Simulation summary

[DFT (PBEsol)] Na2ZnSiS2Se2 [Fmm2, No. 42], biaxially strained by +2.4% in the (010) plane, cell otherwise fixed (remark: without LO-TO splitting): highest Γ-point phonon frequency = 466 1/cm
[BLYP] TiPdNiAl [F-43m, No. 216]: N(E) within ~0.2 eV of EF = 0.867 states/eV per atom, mean Fermi speed = 2.967 10⁵ m/s